Computed values

Task: estimate the DFT (r2SCAN) result for the (120) surface of Sr2InF7 (space group P21/c) (remark: perhaps lowered by a distortion).
Answer: surface energy 0.6 J/m²

Q: What does DFT (r2SCAN) give for the (101) surface of CuPdS2 (space group P42/mmc)?
A: The surface energy is 0.6 J/m².

Task: estimate the DFT (r2SCAN) result for the (010) face of Sc2W3Si4 (space group Pnma).
Answer: surface energy 2.0 J/m²

Q: What does r2SCAN+rVV10 give for the (110) surface of La2MgAl7 (space group P-4m2)?
A: The surface energy is 1.1 J/m².

Q: What does DFT (r2SCAN) give for the (001) face of Zr5Te (space group C2/m)?
A: The surface energy is 0.9 J/m².

Task: estimate the r2SCAN+rVV10 result for the (31-40) face of NaMo3Te3 (space group P6_3/m) (remark: perhaps lowered by a distortion).
Answer: surface energy 0.3 J/m²

Task: estimate the r2SCAN+D4 result for the (120) face of Te2SeO7 (space group Pmn2_1).
Answer: surface energy 0.4 J/m²

Task: estimate the DFT (r2SCAN) result for the (031) face of Rh3B (space group Pnma).
Answer: surface energy 2.2 J/m²

Q: What does r2SCAN+rVV10 give for the (331) face of rock salt PbPo?
A: The surface energy is 0.5 J/m².

Q: What does DFT (r2SCAN) give for the (001) face of Ta7Nb8PbC16 (space group P-1)?
A: The surface energy is 1.2 J/m².

Task: estimate the DFT (r2SCAN) result for the (100) face of Cu7Ge (space group Fm-3m).
Answer: surface energy 1.5 J/m²

Q: What does DFT (r2SCAN) give for the (11-20) face of Sr3MoO6 (space group R-3)?
A: The surface energy is 0.8 J/m².